Simulation summary

## orthorhombic Co3GeSi2 (No. 65), (010) in-plane biaxial strain of +2%, no out-of-plane cell relaxation
DFT (PBEsol) results
magnetic moment: 0.30 μ_B/atom

## beta-tetraphosphorus pentasulfide, uniaxial strain ∥ [001]: +1.5%, transverse dimensions constant
r2SCAN+D3(BJ) results
remark: doubtful
directional harmonic mean hole mass ⟨1/mh*⟩⁻¹: 2.087 m0

## orthorhombic MnNiF4 (No. 65)
PET-OMat-S (machine-learned potential) results
bulk modulus K: 94 GPa

## tetragonal MgPbZn2Te4 (No. 115)
SCAN results
directional harmonic mean hole mass ⟨1/mh*⟩⁻¹: 0.672 m0

## trigonal NbSiC2 (No. 156), uniaxial strain ∥ [0001]: +1.2%
DFT (PBEsol) results
DOS within ~0.4 eV of EF: 0.225 states/eV per atom
E(ε) − E(0): 1.954 meV per atom
σ_uniaxial (tensile > 0): 4.510 GPa

## hexagonal HfSiC2 (No. 186), under 5 GPa pressure
DFT (PBEsol) results
lowest ω_opt(Γ) (< 0 if imaginary): 39.87 cm⁻¹

## orthorhombic Hf2CoNi3Si4 (No. 21), (100) biaxial strain, ε = -2.25%
DFT (r2SCAN) results
DOS within ~0.2 eV of EF: 0.407 states/eV per atom
DOS spin polarization near EF: 0.84 %
maximum atom-resolved spin moment: 0.975 μ_B

## tetragonal ZrVC2 (No. 123), (001) in-plane biaxial strain of +3%, no out-of-plane cell relaxation
DFT (PBE) results
DOS at EF: 0.543 states/eV per atom
Fermi-surface average of vF: 3.678 10⁵ m/s
E(ε) − E(0): 33.46 meV per atom
mean biaxial stress (tension positive): 15.05 GPa